Crystal  Space group  Functional  Atomic volume [A^3/atom]
WPtNi  I4mm  vdW-DF3-opt2  13.8
orthorhombic InSn  Pmmn  DFT-r2SCAN  26.9
tetragonal Pd$_{6}$AgBi  P4/mmm  PET-OMat-S (machine-learned potential)  16.7
orthorhombic BaSiGe  Amm2  DFT-PBEsol  26.1